Within ωB97X-D3(BJ), the homogeneous gas reaction SnCl4 + CH3 → SnCl3 + CH3Cl (abstraction route) is found to have a Hirshfeld charge q(Sn) in the first product of 0.51 e, a distance between the newly bonded C and Cl atoms in the second product of 1.77 Å, a Mayer bond order of the second product's new carbon–chlorine bond of 0.97 and a Hirshfeld charge at the C center of the second product of -0.08 e.